Simulation summary

a hydrogen-like model (on r2SCAN's band mass) gives a Cu-on-Mg antisite in Cu<sub>2</sub>In<sub>2</sub>MgS<sub>5</sub> (space group C222<sub>1</sub>, No. 20) (remark: a hydrogen-like estimate) an acceptor level above the VBM of 0.17 eV and a deepest defect level measured from the nearest band edge of 0.17 eV.

DFT (r2SCAN) gives the (13-3) surface of sodium metazirconate (Na<sub>2</sub>ZrO<sub>3</sub>) (space group C2/c, No. 15) a VBM depth below vacuum of 5.13 eV.

a hydrogen-like model (on r2SCAN's band mass) gives an Au interstitial defect in B<sub>9</sub>MgN (space group R-3m, No. 166) (remark: a hydrogen-like estimate) a donor level below the CBM of 0.03 eV and a deepest defect level measured from the nearest band edge of 0.03 eV.

DFT (r2SCAN) predicts that HfNb2C2 (space group R-3m) has a heat of formation of -0.78 eV per atom.

DFT-PBEsol gives the (111) surface of CaGe<sub>2</sub>Ni (space group Cmcm, No. 63) (no spin) a γ<sub>surf</sub> of 1.10 J/m2.

r2SCAN+rVV10 predicts that a Li interstitial defect in ordered InAs<sub>0.75</sub>P<sub>0.25</sub> (space group P-43m, No. 215) has an excess volume of the cell with one added Li atom over the pristine cell of 16.3 Å3 and a net spin moment change of the simulation cell after inserting one lithium atom of 0.00 μB.

py-sc-fermi, on HSE06's dopant levels and band edges predicts that O<sub>10</sub>Sn<sub>4</sub>Zr (space group P-1, No. 2) (put: donor, on: cation, density: saturated, kelvin: 300, level: hse06) has a log10 of the free electron concentration in cm⁻³ at 300 K of 18.8, a log10 of the dissolved donor concentration in cm⁻³ of 19.5 and a depth of the electron chemical potential below the bottom of the conduction band at 300 K of -0.02 eV.

In experiments on AgAlTe2 (I-42d), the band gap is 2.27 eV (chalcopyrite, direct). an optimally tuned hybrid with spin-orbit coupling gives chalcopyrite silver aluminium telluride a computed bandgap of 2.30 eV.

DFT (r2SCAN) gives IrNb<sub>15</sub>S<sub>32</sub> (space group P1, No. 1) a mass density of 4.35 g/cc, an energy relative to competing phases of 42 meV per atom, an E<sub>coh</sub> per atom of 5.26 eV per atom and a Fermi-level density of states of 0.16 per eV per atom.

DD-r2SCANH with spin-orbit coupling predicts that O<sub>13</sub>Sc<sub>2</sub>Zr<sub>5</sub> (space group R3, No. 146) has a computed bandgap of 6.15 eV.

DFT (r2SCAN) predicts that Ba4Ag4Ge2Te9 (space group Pbam) has a volume of 32.9 Å³ per atom.

r2SCAN+rVV10 gives the (110) surface of SnTe<sub>4</sub>Tl<sub>2</sub>Zn (space group I-42m, No. 121) a VBM depth below vacuum of 4.53 eV.

r2SCAN+U gives the (11-2) surface of CaFeLaO<sub>6</sub>Sb (space group P1, No. 1) (remark: with the H2O split) a H<sub>2</sub>O adsorption energy at a metal or metalloid cation site of -2.32 eV.

DFT (r2SCAN) gives the (210) surface of GdNi2Sn (space group Fm-3m) a vacuum work function of 3.33 eV.

r2SCAN+U gives manganese orthoborate (Mn<sub>3</sub>(BO<sub>3</sub>)<sub>2</sub>) (space group Pnnm, No. 58) (remark: the magnetic order is undecided) a site magnetic moment (max.) of 4.25 μB, a saturation magnetization of 0.00 T and a FM stabilisation energy against the most favourable competing order of -21 meV per magnetic atom.

PBE0 gives KMg<sub>16</sub>O<sub>24</sub>Sr<sub>7</sub> (space group Cm, No. 8) a mass density of 4.02 g/cc and an energy relative to competing phases of 97 meV per atom.